Computed values

triclinic GaSe₂ (P1̄, No. 2) was studied in r²SCAN+rVV10, where its shear modulus μ equals 13.2 GPa, its Young's modulus equals 33.0 GPa, its negative ratio of transverse to axial strain equals 0.25, its crystallographic density D_x equals 4.73 g/cm3, its bulk modulus (K) equals 14.9 GPa and its universal anisotropic index equals 5.1. Within r2SCAN, tetragonal Al₄InPt₃Y₂ (P4̄m2, No. 115) is found to have a shear modulus μ of 34.4 GPa, a Young's modulus of 94.2 GPa, a negative ratio of transverse to axial strain of 0.37, a crystallographic density D_x of 8.57 g/cm3, a bulk modulus (K) of 121 GPa and a universal anisotropic index of 0.29.